Simulation summary

PET-OMAD-S (machine-learned potential) gives monoclinic GaAl3N4 in Pm (+3.6% uniaxial strain along [100]) an energy relative to the unstrained structure of 12.64 meV atom⁻¹ and an applied uniaxial stress (σ > 0 for tension) of 10.63 GPa.
GGA-PBE gives SrCaRu2O6 in I-42m (+1.5% uniaxial strain along [100]) a cell parameter along the c axis of 7.976 Å, a ρ of 5.822 g/cm^3, a mean distance to the closest neighbouring atom of 2.098 Å, a minimum first-shell coordination distance d_min of Sr of 2.568 Å, a maximum distance from Sr to its first-shell neighbors of 2.788 Å and a mean transverse normal strain of -0.473 %.
PBE+D3(BJ) predicts that trigonal VSnS3Se in P3m1 (-2.4% uniaxial strain along [1-100]) has a magnetic moment per atom of 0.2 Bohr magnetons per atom.
MACE-MPA-0 (machine-learned potential) predicts that orthorhombic NbRu3O8 in Cmmm (-1.5% uniaxial strain along [100]) has a V/N of 11 Å3/atom.
GGA-PBE gives orthorhombic HfZrSe4 in Pmmn a theoretical smallest direct gap of 0.281 eV.
GGA-PBE predicts that rhombohedral Ag2SeP in R-3m has a density of states within about 0.2 eV of the Fermi energy of 0.536 states/eV per atom and a mean Fermi velocity ⟨v_F⟩ of 6.747 10⁵ m/s.
r²SCAN gives orthorhombic GaB2As3 in Imm2 a hole eff. mass (directional harmonic avg.) of 0.205 m_e.
GGA-PBEsol gives monoclinic MgCd2ZnTe4 in Pm (at 6 GPa) a hole eff. mass (directional harmonic avg.) of 0.236 m_e.